Task: estimate the DFT (r2SCAN) result for Mg$_3$V$_2$O$_5$ (R$\bar{3}$m).
Answer: ΔE$_f$ -2.67 eV/atom

Q: What does r2SCAN+rVV10 give for beta-Hg2MoO4 (P21/c)?
A: The ΔE$_f$ is -1.38 eV/atom.

Task: estimate the DFT (r2SCAN) result for VMo2N3 (P3m1).
Answer: ΔE$_f$ -0.78 eV/atom

Task: estimate the hybrid DFT (HSE06) result for BaCaMo2O8 (I-4).
Answer: ΔE$_f$ -2.53 eV/atom

Q: What does DFT-PBE give for HfCo$_3$B$_2$ (R$\bar{3}$m)?
A: The ΔE$_f$ is -0.59 eV/atom.

Q: What does DFT (r2SCAN) give for TaMo$_2$B$_2$ (P4/mbm)?
A: The ΔE$_f$ is -0.50 eV/atom.

Q: What does r2SCAN+rVV10 give for double perovskite Ba$_2$LuBiO$_6$?
A: The ΔE$_f$ is -2.75 eV/atom.

Q: What does DFT (r2SCAN) give for CrMn$_2$FeP$_4$ (Cc)?
A: The ΔE$_f$ is -0.49 eV/atom.